We ran r2SCAN meta-GGA on diffusion of the Si vacancy along the (113) twin boundary in C54 TiSi2 (conventional cell with a the shortest and c the longest edge) (remark: not checked against measurements) and found that its segregation energy from the same defect in bulk TiSi2 (negative if bound) is -1.80 eV.